* LaPd2Al2 (I4/mmm, no. 139): r2SCAN atomic volume 20 Å3/atom
* Cu2CdSiSe2S2 (C2, no. 5): r2SCAN shifted to the HSE06 gap principal index of refraction at λ = 589 nm with vibration direction 15° from c 2.84, refractive index along the b axis at 589 nm 2.86, index of refraction at 589 nm along a principal axis tilted 42° from a 2.95
* AgBS4O14 (P21/c, no. 14): r2SCAN electron effective mass at 5° from the normal to the ab plane 0.64 m_0, electron effective mass along a direction 5° from [100] 0.73 m_0, me*[010] 0.74 m_0
* BiUTe (P4/nmm, no. 129): r2SCAN+rVV10 EFG tensor eigenvalue Vzz for Bi -87.5 ×10²¹ V/m², (Vxx − Vyy)/Vzz at the Bi site 0.00, Bi quadrupolar coupling constant CQ (absolute value) 893 MHz, highest nuclear quadrupole resonance frequency of bismuth 149 MHz, EFG tensor eigenvalue Vzz for Te -5.70 ×10²¹ V/m², (Vxx − Vyy)/Vzz at the Te site 0.00